First-principles data

[PBEsol] AlInO3 (R32, rhombohedral), neutral In vacancy defect, 40-atom cell: average outward movement of the atoms coordinating the defect site = 0.132 Å, largest displacement of a host atom = 0.467 Å
[PBEsol] Sc3Zn2InO8 (Cm, monoclinic), neutral Zn vacancy defect (site 1 of 2), 28-atom cell: average outward movement of the atoms coordinating the defect site = 0.236 Å, largest displacement of a host atom = 0.302 Å
[rev-vdW-DF2] ordered W0.5Mo0.5SeTe (P3m1, trigonal), neutral W vacancy defect, 24-atom cell: average outward movement of the atoms coordinating the defect site = 0.001 Å, largest displacement of a host atom = 0.365 Å
[PBEsol] TiAl (P-6m2, hexagonal), neutral Al vacancy defect, 36-atom cell: average outward movement of the atoms coordinating the defect site = 0.010 Å, largest displacement of a host atom = 0.018 Å
[PBEsol] ordered Cd0.5Hg0.5Se (P-4m2, tetragonal), neutral Hg-on-Cd antisite defect, 32-atom cell: average outward movement of the atoms coordinating the defect site = 0.025 Å, largest displacement of a host atom = 0.025 Å
[LDA] TaSiC2 (P3m1, trigonal), neutral Ta vacancy defect (site 2 of 3), 36-atom cell: average outward movement of the atoms coordinating the defect site = 0.020 Å, largest displacement of a host atom = 0.089 Å
[PBE] Ge3SiO8 (P2/m), neutral Si-on-Ge antisite (site 1 of 2), 48-atom cell: average outward movement of the atoms coordinating the defect site = -0.076 Å, largest displacement of a host atom = 0.088 Å
[PBE] Lu2FeAl3 (R-3m, rhombohedral), neutral Lu vacancy defect, 24-atom cell: average outward movement of the atoms coordinating the defect site = -0.002 Å, largest displacement of a host atom = 0.207 Å
[PBE+D3(BJ)] ordered In0.5Ga0.5S (R3m, rhombohedral), neutral Ga-on-In antisite defect, 28-atom cell: average outward movement of the atoms coordinating the defect site = -0.162 Å, largest displacement of a host atom = 0.170 Å
[LDA] WC-type NbN (P-6m2, hexagonal), neutral Nb vacancy defect, 36-atom cell: average outward movement of the atoms coordinating the defect site = 0.112 Å, largest displacement of a host atom = 0.158 Å
[PBE] Si2GeN4 (Imma, orthorhombic), neutral Si vacancy defect (4-fold site), 28-atom cell: average outward movement of the atoms coordinating the defect site = 0.309 Å, largest displacement of a host atom = 0.440 Å
[PBE] W3Mo5 (Pmmm), neutral W vacancy (next to 6 Mo and 2 W), 32-atom cell: average outward movement of the atoms coordinating the defect site = -0.023 Å, largest displacement of a host atom = 0.034 Å
[PBE] PtNi3Ge2Si2 (Pm, monoclinic), neutral Si-on-Ni antisite defect (site 1 of 3), 32-atom cell: average outward movement of the atoms coordinating the defect site = 0.041 Å, largest displacement of a host atom = 0.237 Å
[PBE] ferroelectric LiTaO3 (R3c), neutral Ta vacancy, 40-atom cell: average outward movement of the atoms coordinating the defect site = 0.272 Å, largest displacement of a host atom = 0.851 Å
[rev-vdW-DF2] GeSb2Se4 (R3m, rhombohedral), neutral Ge-on-Se antisite defect (next to 3 Ge), 28-atom cell: average outward movement of the atoms coordinating the defect site = -0.093 Å, largest displacement of a host atom = 0.139 Å
[PBEsol] Pb4TeSe3 (Pm-3m), neutral Te vacancy, 32-atom cell: average outward movement of the atoms coordinating the defect site = -0.162 Å, largest displacement of a host atom = 0.162 Å
[PBEsol] InCuGa2O4 (P-6m2), neutral In-on-Cu antisite, 32-atom cell: average outward movement of the atoms coordinating the defect site = 0.227 Å, largest displacement of a host atom = 0.230 Å
[r2SCAN] Ga3P2As (P3m1, trigonal), neutral As-on-P antisite defect (site 2 of 2), 24-atom cell: average outward movement of the atoms coordinating the defect site = 0.053 Å, largest displacement of a host atom = 0.063 Å
[r2SCAN] ordered AlP0.8As0.2 (I-4, tetragonal), neutral Al-on-As antisite defect, 40-atom cell: average outward movement of the atoms coordinating the defect site = 0.114 Å, largest displacement of a host atom = 0.173 Å
[PBE+D3(BJ)] ordered Sn0.5Si0.5S2 (P-4m2, tetragonal), neutral S vacancy defect (next to 2 Sn), 24-atom cell: average outward movement of the atoms coordinating the defect site = -0.241 Å, largest displacement of a host atom = 0.246 Å
[r2SCAN] ordered Ba0.5Sr0.5Cd2As2 (P-3m1, trigonal), neutral Cd-on-As antisite defect (4-fold site), 30-atom cell: average outward movement of the atoms coordinating the defect site = 0.045 Å, largest displacement of a host atom = 0.095 Å
[PBEsol] half-Heusler TiCoAs, neutral As vacancy defect, 24-atom cell: average outward movement of the atoms coordinating the defect site = 0.045 Å, largest displacement of a host atom = 0.045 Å
[PBE] MgZnO2 (P3m1), neutral Zn-on-Mg antisite (site 2 of 2), 32-atom cell: average outward movement of the atoms coordinating the defect site = 0.022 Å, largest displacement of a host atom = 0.023 Å
[r2SCAN] ordered AlAs0.5Sb0.5 (R3m, rhombohedral), neutral Al vacancy defect (next to 3 As and 1 Sb), 28-atom cell: average outward movement of the atoms coordinating the defect site = -0.107 Å, largest displacement of a host atom = 0.382 Å
[PBE] MgCd2STe2 (I-4m2, tetragonal), neutral Te-on-Cd antisite defect, 30-atom cell: average outward movement of the atoms coordinating the defect site = 0.121 Å, largest displacement of a host atom = 0.356 Å
[PBEsol] ordered Ga0.5Al1.5O3 (R3, rhombohedral), neutral Al vacancy defect (site 3 of 3), 40-atom cell: average outward movement of the atoms coordinating the defect site = 0.165 Å, largest displacement of a host atom = 0.305 Å
[PBE] ordered Na0.5Li0.5I3O8 (P-4, tetragonal), neutral O vacancy defect (site 2 of 4), 24-atom cell: average outward movement of the atoms coordinating the defect site = -0.057 Å, largest displacement of a host atom = 0.540 Å
[r2SCAN] ordered KCl0.8I0.2 (C2/m, monoclinic), neutral Cl vacancy defect (site 2 of 2), 30-atom cell: average outward movement of the atoms coordinating the defect site = 0.034 Å, largest displacement of a host atom = 0.036 Å
[PBEsol] In2AlP3 (P3m1, trigonal), neutral In vacancy defect (site 2 of 2), 24-atom cell: average outward movement of the atoms coordinating the defect site = -0.297 Å, largest displacement of a host atom = 0.309 Å
[PBEsol] Ba2F2BrCl (P4mm), neutral F vacancy, 24-atom cell: average outward movement of the atoms coordinating the defect site = 0.035 Å, largest displacement of a host atom = 0.041 Å
[PBE] ordered MgGe0.5Si0.5N2 (Pc, monoclinic), neutral Mg-on-Ge antisite defect, 32-atom cell: average outward movement of the atoms coordinating the defect site = 0.155 Å, largest displacement of a host atom = 0.182 Å
[PBE] RbF (P63/mmc, hexagonal), neutral Rb vacancy defect, 32-atom cell: average outward movement of the atoms coordinating the defect site = 0.226 Å, largest displacement of a host atom = 0.249 Å